DFT results

A Ga atom (bonded to 4 O at 1.81 to 1.83 Å) in amorphous In-Ga mixed oxide with a molar In-to-Ga ratio of 2:1 (non-defective cell, melt-quench realization 3) was studied in LAK on r2SCAN geometries (remark: such values missed their lab check; a learned potential made the glass), where its ⁷¹Ga quadrupole coupling constant (C_Q) equals 17.8 MHz. Within HSE06 on r2SCAN geometries, a Ga atom (bonded to 4 O; 2.29 Å from the defect) at interstitial H (charge +1; as a hydroxyl; nearest metals Ga at 2.3 Å, Ga at 2.4 Å, Ga at 2.4 Å, Ga at 2.5 Å and Ga at 2.9 Å) in amorphous Ga2O3 (remark: such values missed their lab check; a learned potential made the glass) is found to have a ⁷¹Ga quadrupole coupling constant (C_Q) of -13.2 MHz.